DFT results

Calculations on Sc4Bi2SbTe in P2/m with r²SCAN+rVV10 yield an average Sc Bader charge of 1.56 e, an average Bi Bader charge of -1.56 e, an average Sb Bader charge of -1.69 e and an average Te Bader charge of -1.41 e. Calculations on ScMnGe in P-62m with DFT-r2SCAN yield an average Sc Bader charge of 1.52 e, an average Mn Bader charge of 0.17 e and an average Ge Bader charge of -1.69 e. With r²SCAN+rVV10, we obtain for Rb2Tl2HgBr6 in C2/m an average Rb Bader charge of 0.84 e, an average Tl Bader charge of 0.67 e, an average Hg Bader charge of 0.78 e and an average Br Bader charge of -0.63 e. With DFT-r2SCAN, we obtain for half-Heusler MgPdSb an average Mg Bader charge of 1.61 e, an average Pd Bader charge of -1.26 e and an average Sb Bader charge of -0.35 e. With r²SCAN+rVV10, we obtain for C8H6Br2I3S6 in Cmcm an average C Bader charge of -0.24 e, an average H Bader charge of 0.08 e, an average S Bader charge of 0.34 e, an average I Bader charge of -0.22 e and an average Br Bader charge of 0.05 e. With r²SCAN+U, we obtain for Ba4CeMn3O12 in R-3m an average Ba Bader charge of 1.61 e, an average Ce Bader charge of 2.33 e, an average Mn Bader charge of 1.96 e and an average O Bader charge of -1.22 e. Calculations on RhI2Br in C2/m with r²SCAN+rVV10 yield an average Rh Bader charge of 0.42 e, an average I Bader charge of -0.05 e and an average Br Bader charge of -0.33 e. Calculations on Sr4AgF10 in R-3m with DFT-r2SCAN yield an average Ag Bader charge of 1.31 e, an average Sr Bader charge of 1.72 e and an average F Bader charge of -0.82 e. Calculations on Ca2Mn9O13 in P-1 with r²SCAN+U yield an average Ca Bader charge of 1.57 e, an average Mn Bader charge of 1.62 e and an average O Bader charge of -1.36 e. With r²SCAN+rVV10, we obtain for Ce3Au3Bi4 in I-43d an average Ce Bader charge of 1.56 e, an average Au Bader charge of -1.05 e and an average Bi Bader charge of -0.38 e. Calculations on RbLuBeF6 in P21/m with DFT-r2SCAN yield an average Rb Bader charge of 0.92 e, an average Lu Bader charge of 2.39 e, an average Be Bader charge of 1.78 e and an average F Bader charge of -0.85 e. With DFT-r2SCAN, we obtain for NaGaCr4S8 in F-43m an average Na Bader charge of 0.83 e, an average Ga Bader charge of 1.31 e, an average Cr Bader charge of 1.41 e and an average S Bader charge of -0.97 e. Calculations on Sc8P3NSe4 in R-3m with DFT-r2SCAN yield an average Sc Bader charge of 1.67 e, an average P Bader charge of -1.92 e, an average N Bader charge of -2.02 e and an average Se Bader charge of -1.40 e. With DFT-r2SCAN, we obtain for Zr4PtSi in P4/mcc an average Zr Bader charge of 0.91 e, an average Pt Bader charge of -1.88 e and an average Si Bader charge of -1.75 e. Calculations on CaCuCrTe3 in P21/m with r²SCAN+rVV10 yield an average Ca Bader charge of 1.46 e, an average Cu Bader charge of 0.09 e, an average Cr Bader charge of 1.05 e and an average Te Bader charge of -0.87 e. With DFT-r2SCAN, we obtain for MgAg6Sb in P4/mmm an average Mg Bader charge of 1.56 e, an average Ag Bader charge of -0.26 e and an average Sb Bader charge of -0.02 e.